r2SCAN+rVV10 gives a surface O atom (bonded to H and Si, and to Ti of the adsorbate; 3.3 Å below the adsorbate-free surface's top heavy atom) beside intact adsorbed TiBr4 on α-cristobalite SiO2(101) surface with 2.4 OSi(CH3)3 and 2.4 OH groups per nm² (adsorbed at an areal density of 0.61/nm²) (remark: one of several forms of this termination) an O-H bond distance of 0.97 Å, an O-Si bond distance of 1.67 Å and a substrate–adsorbate bond distance d(O–Ti) of 2.27 Å.

r2SCAN+rVV10 predicts that a surface O atom (bonded to H and Hf, and to Sn of the adsorbate; level with the adsorbate-free surface's top heavy atom; one of 2 alike) beside reacted Sn(NMe2)4 (turned into C8H25N4Sn (with H from the slab, on Hf and O)) on hydroxylated monoclinic HfO2(-111), with 2.3 terminal OH, 2.3 bridging OH and 2.3 H2O per nm² (coverage 0.76 per nm²) (remark: other products may be lower) has an O-H bond distance of 0.96 Å, an O-Hf bond distance of 2.19 Å and a substrate–adsorbate bond distance d(O–Sn) of 2.11 Å.